First-principles data

Crystal, Space group, Theory, V/N [Å^3/atom]
K2AlH5, P4/mmm, PBEsol+D3(BJ), 14.0
LaIrPt, P-6m2, BLYP, 24.2
In3AlN3Sb, Pmm2, DFT-PBEsol, 17.8
ScZrAl4, F-43m, DFT-HSE06, 17.8